tetragonal Ti3Ge(110) on delafossite PtCoO2(0001)
functional: r²SCAN+rVV10
work of interfacial separation: 6.34 J m⁻²
minimum interfacial distance: 2.48 Å
Φ(film) − Φ(substrate): -1.71 eV

1L-CdPSe3/1L-MoSe2
functional: r²SCAN+rVV10 with HSE06 band edges
remark: this method failed a lab check: barrier for holes
valence-band offset (bottom layer minus the top layer): 0.609 eV